Simulation summary

Compound; Symmetry; Theory; Mean Bader charge (Y) [e]; Mean Bader charge (Zn) [e]; Mean Bader charge (In) [e]
Y3ZnIn2; #123; r2SCAN; 1.43; -1.43; -1.43